4H-SiC, Fe substituting for Si (Fe_Si), 4H polytype, charge +2, spin 1, on the hexagonal site of Si, about C3v symmetry, nucleus: C with 4 Si at 1.87 to 1.90 Å, 3.61 Å from the atom with the most spin, mean of 9 alike / DD-PBE0 on HSE06 geometries (remark: may be spin-contaminated) / ¹³C isotropic hyperfine parameter a_iso: 0.71 MHz / ¹³C anisotropic hyperfine parameter b (A∥ = a + 2b): 0.59 MHz / ∫(ρ↑ − ρ↓) dV over the atom's Voronoi cell: 0.000 electrons
C (space group Fd-3m), F on C's site, charge +2, spin 1/2, about C3v symmetry, nucleus: C with 4 C at 1.53 to 1.57 Å, 2.31 Å from the atom with the most spin, mean of 6 alike / r2SCAN on HSE06 geometries (remark: in a test radical the isotropic part was over 25% off the all-electron value) / ¹³C isotropic hyperfine parameter a_iso: 15.6 MHz / ¹³C anisotropic hyperfine parameter b (A∥ = a + 2b): 1.24 MHz